* neodymium ytterbium selenide (NdYbSe3) (Cmcm): r²SCAN+rVV10 total magnetization excluding the 4f moments of neodymium 0.00 μB per formula unit